C15H20N2O2 (space group C2) was studied in r2SCAN+rVV10 shifted to the HSE06 gap, where its refractive index n along [010] at λ = 589 nm equals 1.66, its n (λ = 589 nm, E at 47° to a) equals 1.77 and its refractive index n for 589 nm light polarised at 23° to the c axis equals 1.80.